Simulation summary

Q: What does G0W0@ωB97X-D3(BJ)//ωB97X-D3(BJ) give for gaseous Cu(hfac) (name: (hexafluoroacetylacetonato)copper) (remark: not checked against measurements)?
A: The binding energy of occupied level 13, counted from the highest, with levels of like energy grouped is 16.0 eV, the binding energy of occupied level 14, counted from the highest, with levels of like energy grouped is 16.4 eV, the binding energy of occupied level 15, counted from the highest, with levels of like energy grouped is 16.9 eV, the binding energy of occupied level 16, counted from the highest, with levels of like energy grouped is 17.0 eV, the binding energy of occupied level 17, counted from the highest, with levels of like energy grouped is 17.2 eV and the binding energy of occupied level 18, counted from the highest, with levels of like energy grouped is 18.3 eV.

Q: What does G0W0@ωB97X-D3(BJ)//ωB97X-D3(BJ) give for gaseous Si(NH2)(NMe2)2 (name: amidobis(dimethylamido)silicon) (remark: not checked against measurements)?
A: The binding energy of occupied level 13, counted from the highest, with levels of like energy grouped is 15.3 eV, the binding energy of occupied level 14, counted from the highest, with levels of like energy grouped is 15.6 eV, the binding energy of occupied level 15, counted from the highest, with levels of like energy grouped is 15.8 eV, the binding energy of occupied level 16, counted from the highest, with levels of like energy grouped is 16.5 eV, the binding energy of occupied level 17, counted from the highest, with levels of like energy grouped is 17.2 eV and the binding energy of occupied level 18, counted from the highest, with levels of like energy grouped is 20.1 eV.

Task: estimate the G0W0@ωB97X-D3(BJ)//ωB97X-D3(BJ) result for gaseous Ti(NCO)(OMe)3 (name: (isocyanato)trimethoxotitanium) (remark: not checked against measurements).
Answer: binding energy of occupied level 13, counted from the highest, with levels of like energy grouped 27.7 eV, binding energy of occupied level 14, counted from the highest, with levels of like energy grouped 30.5 eV and binding energy of occupied level 15, counted from the highest, with levels of like energy grouped 32.9 eV

Q: What does G0W0@ωB97X-D3(BJ)//ωB97X-D3(BJ) give for gaseous Fe(chd)(CO)2 (name: dicarbonyl(1,3-cyclohexadiene)iron) (remark: not checked against measurements; a ground state's spin is unsure)?
A: The binding energy of occupied level 13, counted from the highest, with levels of like energy grouped is 15.4 eV, the binding energy of occupied level 14, counted from the highest, with levels of like energy grouped is 15.6 eV, the binding energy of occupied level 15, counted from the highest, with levels of like energy grouped is 15.9 eV, the binding energy of occupied level 16, counted from the highest, with levels of like energy grouped is 16.5 eV, the binding energy of occupied level 17, counted from the highest, with levels of like energy grouped is 17.2 eV and the binding energy of occupied level 18, counted from the highest, with levels of like energy grouped is 18.4 eV.